Calculations on the fcc Rh(111) / 11 atomic planes of Ta-terminated rock-salt TaN(111) / fcc Rh(111) junction (listed from the bottom up, matched at 4:3:4 surface cells, strained by up to 0.1%, each crystal's close-packed rows turned from the last one's by 30° then 30°, the two leads twinned) with r²SCAN (remark: an idealized interface; a lower structure may exist) yield a net Bader charge per unit area of the lower Rh of -6.9 e/nm², an electrons lost per unit area by the TaN (Bader analysis, negative if gained) of 13.8 e/nm² and a σ_Bader(Rh, top) of -6.9 e/nm².